Simulation summary

We ran r2SCAN+DMFT at 600 K with U = 3.4 eV and a fixed double counting on Co$_{3}$Pt (I4/mmm) (u: 3.4, double counting: fixed, bands: r2scan, kelvin: 600) (remark: with mostly assumed scattering) and found that its paramagnet's electronic thermal conductivity at 600 K by DMFT is 66.2 W/(m K).
We ran r2SCAN+rVV10 on SiClF3 (R3m) and found that its calculated band gap is 7.08 eV.